Q: What does N12 give for niobium cobalt germanide (Nb3Co4Ge4) (Immm)?
A: The density of electronic states g(E) within roughly 0.4 eV on either side of the Fermi level is 0.716 states/eV per atom.

Q: What does r2SCAN give for hafnium tantalum aluminum carbide (HfTa2AlC4) (P1) (P1 site ordering, fraction of unlike pairs = 58%)?
A: The density of electronic states g(E) within roughly 0.4 eV on either side of the Fermi level is 0.168 states/eV per atom and the energy relative to the ordered C2/m structure is 4.057 meV/atom.

Q: What does r2SCAN give for Mo2W2PdPt7 intermetallic (Pmm2) (under biaxial strain of -1.5% in the (001) plane)?
A: The density of electronic states g(E) within roughly 0.4 eV on either side of the Fermi level is 0.528 states/eV per atom, the E_strain is 13.12 meV/atom and the mean in-plane stress (negative in compression) is -9.393 GPa.

Task: estimate the r2SCAN result for IrRh2Pt12 intermetallic (I4/m) (at p = 5 GPa).
Answer: density of electronic states g(E) within roughly 0.4 eV on either side of the Fermi level 1.455 states/eV per atom

Q: What does LDA give for Fe7Co2Al3 intermetallic (C2/m)?
A: The density of electronic states g(E) within roughly 0.4 eV on either side of the Fermi level is 0.987 states/eV per atom, the spin polarization near the Fermi level is -0.59 % and the largest local magnetic moment (spin contribution) is 2.334 μB.

Task: estimate the rev-vdW-DF2 result for TaMo3S7Te (P3m1).
Answer: density of electronic states g(E) within roughly 0.4 eV on either side of the Fermi level 0.253 states/eV per atom

Q: What does r2SCAN give for V10Fe intermetallic (C2/m)?
A: The density of electronic states g(E) within roughly 0.4 eV on either side of the Fermi level is 1.234 states/eV per atom.

Task: estimate the PBEsol result for BaFePdP2 (F222) (on the lattice of BaFeNiP2).
Answer: density of electronic states g(E) within roughly 0.4 eV on either side of the Fermi level 0.743 states/eV per atom, polycrystalline Poisson's ratio ν (Hill average) 0.280, isotropic aggregate VP 5.347 km s⁻¹, S-wave velocity of the polycrystalline material 2.957 km s⁻¹ and θD^el 377.9 K

Q: What does r2SCAN give for ordered CuS0.5Te0.5 (R3m) (at p = 4.5 GPa)?
A: The density of electronic states g(E) within roughly 0.4 eV on either side of the Fermi level is 0.652 states/eV per atom.

Q: What does LDA give for Ni4AgSe8 (F-43m) (+0.8% uniaxial strain along [111])?
A: The density of electronic states g(E) within roughly 0.4 eV on either side of the Fermi level is 0.622 states/eV per atom.

Q: What does r2SCAN give for MoWCoNi2Si4 (C2) (at p = 12 GPa)?
A: The density of electronic states g(E) within roughly 0.4 eV on either side of the Fermi level is 0.429 states/eV per atom.

Q: What does PBEsol+SOC give for calcium zinc oxide (CaZn7O12) (Im-3)?
A: The density of electronic states g(E) within roughly 0.4 eV on either side of the Fermi level is 0.838 states/eV per atom.

Q: What does WC give for AuAg2Sn3 (P63/mmc)?
A: The density of electronic states g(E) within roughly 0.4 eV on either side of the Fermi level is 0.361 states/eV per atom.

Q: What does LDA give for titanium indium arsenide (Ti4InAs3) (P6_3/mmc)?
A: The density of electronic states g(E) within roughly 0.4 eV on either side of the Fermi level is 0.674 states/eV per atom.

Q: What does HSE06 give for chromium indium telluride (CrInTe4) (P2/m) (uniaxial [010] strain of -4.5%) (remark: doubtful: it relaxed to a cell whose proportions differ from the given one's by over 8%)?
A: The density of electronic states g(E) within roughly 0.4 eV on either side of the Fermi level is 0.186 states/eV per atom, the largest local magnetic moment (spin contribution) is 3.322 μB, the E_strain is 15.09 meV/atom and the stress along the uniaxial loading direction (positive for tension) is -3.116 GPa.

Task: estimate the PBEsol result for Mg5Ir6Al intermetallic (Immm).
Answer: density of electronic states g(E) within roughly 0.4 eV on either side of the Fermi level 0.706 states/eV per atom, polycrystalline shear modulus in the Voigt-Reuss-Hill approximation 79.25 GPa, Young's modulus E in the Hill approximation 205.2 GPa, polycrystalline Poisson's ratio ν (Hill average) 0.295, isotropic aggregate VP 4.666 km s⁻¹ and S-wave velocity of the polycrystalline material 2.517 km s⁻¹